Formula & Symmetry & System & Method & Remark & Result \\
\hline
amorphous indium gallium zinc oxide with an atomic ratio of In:Ga:Zn = 1:3:6 & - & O atom (bonded to 4 Zn; 2.93 Å from the defect) at an O vacancy (charge 0; the missing O was bonded to 1 Ga and 2 Zn; nearest metals Zn at 1.6 Å, Ga at 1.6 Å, Zn at 2.2 Å, Zn at 2.6 Å and Ga at 3.3 Å) & HSE06 on r2SCAN geometries & such values missed their lab check; a learned potential made the glass & C_Q(¹⁷O) 2.40 MHz \\
diamond cubic silicon & Fd$\bar{3}$m & substitutional Sb complexed with a native Si interstitial (Sb$_{Si}$–Si$_{i}$), charge 0, spin 1/2, about Cs symmetry, nucleus: Si with 4 Si at 2.29 to 2.44 Å, part of the defect, 3.05 Å from the atom with the most spin & r2SCAN on HSE06 geometries & - & atomic spin population (Voronoi partitioning) 0.062 electrons \\
amorphous TiO$_2$ film surface with an areal OH density of 4.1/nm² & - & reaction O-H* + Ru(tmm)(CO)3 → O-Ru(CO)3(tmm·H)* (Ru(tmm)(CO)3 = tricarbonyl(trimethylenemethane)ruthenium) at a full inhibitor layer of acetic acid (bound by AcOH + OH* → C2H3O2* + H2O; 4.1 per nm²), less one molecule per cell,, surface cell area 1.46 nm², p = 10 Pa & transition-state theory on HSE06-D3(BJ)//r2SCAN+rVV10 & not checked against measurements; one patch of a glass that a learned potential made; the product can fall back, so it assumes a further step that takes 1 s; with estimated vibrations & log10 of the net turnover frequency in s⁻¹ at 150 °C, neglecting competing reactions -4.5; log10 of the net turnover frequency in s⁻¹ at 250 °C, neglecting competing reactions -4.8; log10 of the net turnover frequency in s⁻¹ at 350 °C, neglecting competing reactions -6.2 \\
H interstitial at the asymmetric 70° (10 $\bar{6}$ $\bar{4}$ 1)/(8 $\bar{6}$ $\bar{2}$ $\bar{9}$) grain boundary in hcp Ru & - & stability rank 80 (of 112 sites, from the most stable down) by ML interatomic potential, 0.99 solute atoms per nm² of area & r2SCAN meta-GGA & - & minimum H-Ru distance 1.83 Å; Bader charge of the H solute -0.24 e; V$_{Vor}$ of solute H 9.4 Å^3 \\
breaking of the germanium-hydrogen bond in GeH(SiH$_3$)$_2$-H (a molecular model of SiGe) by the F⁻ ion in water & - & 1 M etchant, +3 explicit H2O, direct reaction, no adduct formed & ωB97M-V/C-PCM//B3LYP-D4 & this method missed its lab check; the change with temperature is unreliable; ωB97M-V's barriers for Ge and SiGe are far above those from measured etch rates & log10 of the reaction rate per bond in 1/s from the Eyring equation at 80 °C with 1 M etchant -15.6 \\
isolated Cr adatom on clean Ta-terminated θ-TaN(0001) & - & - & rev-vdW-DF2 & - & shortest distance to an Ta atom at the transition state of the lowest-barrier hop 2.61 Å; z$_{TS}$ − z$_{top}$(clean) for the lowest-barrier hop 2.11 Å; Bader charge at the transition state for the most favourable hop 0.05 e; magnitude of the adatom's Hirshfeld spin moment at the transition state of the lowest-barrier hop 3.76 μB \\
beta-silicon nitride & - & N-on-Si antisite defect (N$_{Si}$), net spin moment: 1 μB for charge +2, 0 μB for charge +1 & HISS & a lower electronic state was found; such values missed their lab check & vertical luminescence energy for conduction-band electron capture, initial defect charge +2 4.23 eV; vertical excitation energy from the VBM to the defect level, initial charge state +2 2.39 eV \\
TiSi2 & Cmcm & jump of one host Ti atom into a neighboring Ti vacancy, 3.57 Å jump with fractional vector 0, 0, 1 & RPBE + a wind-force scattering model & the same calculation in r2SCAN missed its lab check; its sign is often wrong in transition metals & electron-wind coefficient K = Z*$_{wind}$ ρ for current along the jump (negative for a push along the electron flow) -392 uOhm cm \\
an isolated pair of neutral Ba and Pb atoms & - & lowest electronic state found, classical scattering by the repulsive part of the potential, by centre-of-mass energy & scalar-relativistic MP2 & not checked against measurements & momentum-transport cross section for collisions at 100 eV 6.53 Å²; momentum-transport cross section for collisions at 300 eV 4.16 Å² \\
gas-phase reaction Si(NMe2)3(StBu) → Si(NMe2)3 + StBu & - & - & PBE0-D3(BJ) & not checked against measurements & bond dissociation enthalpy, ΔH_298 365.9 kJ/mol; ΔrS(298 K, 1 bar) 220 J/(mol K) \\
the reaction Al(N(CH3)2)(C2H5)2* → Al(N(CH3)2)(C2H5)* + C2H5* on Al/Sc-terminated Al3Sc(111) & - & - & harmonic transition-state theory on RPBE//rev-vdW-DF2 & - & log₁₀ of the forward rate constant k$_f$ (s⁻¹) at 200 °C 7.4; log₁₀ of the forward rate constant k$_f$ (s⁻¹) at 300 °C 8.4; log₁₀ of the forward rate constant k$_f$ (s⁻¹) at 400 °C 9.1; log10 k$_b$ (s⁻¹ per site, unit coverages) at 300 °C 5.7; log10 of the reactive sticking probability at 300 °C -9.2 \\
antipolar Pbca Hf$_{0.5}$Zr$_{0.5}$O$_2$ (210) slab in vacuum (3 cation layers) & - & indices based on a 10.0 × 5.2 × 5.1 Å unit cell, layered Hf/Zr ordering, bare surfaces & r2SCAN on r2SCAN+rVV10 geometries & not checked against measurements; it may have no barrier to the lower form; only metastable & surface energy γ (mean of both faces) 1.9 J/m²; energy above the bulk monoclinic (P21/c) polymorph 1490.4 meV per cation; magnitude of the vacuum potential step across the slab 0.00 eV \\